Calculated properties

NaCu2ScF8 [P4/mcc] was studied in r2SCAN+U, where its magnetic moment equals 0.0 Bohr magnetons per atom.
LiMg3Co4Mn8S16 [P-4m2] was studied in r2SCAN meta-GGA, where its magnetic moment equals 0.8 Bohr magnetons per atom.